DFT results

Within r2SCAN+rVV10, rhombohedral LuRbTeS [R3m] is found to have a volume of 30.2 Å³ per atom.

Lu3TlC [Pm-3m] was studied in r2SCAN, where its magnetic moment equals 0.00 μB per atom.

rhombohedral Cs₃Sb₂Te₃ [R3] was studied in r2SCAN+rVV10, where its density equals 4.51 g/cm³, its energy above competing phases equals 64 meV/atom and its cohesive energy equals 2.72 eV/atom.

Within HSEsol, orthorhombic Cd₂GeSe₄ [Pmn2₁] is found to have a calculated band gap of 2.19 eV.